DFT results

[hybrid DFT (HSE06)] aluminum nitride, Pt substituting for Al, charge 0, spin 3/2, about C3v symmetry, nucleus: Al with 4 N at 1.89 to 1.91 Å, 5.02 Å from the atom with the most spin (remark: the isotropic part lacks core polarization): smallest-magnitude principal value of the ²⁷Al hyperfine tensor = 2.13 MHz, intermediate-magnitude principal component of A(²⁷Al) = 2.13 MHz, aluminum-27 A-tensor principal value with the largest magnitude = 3.41 MHz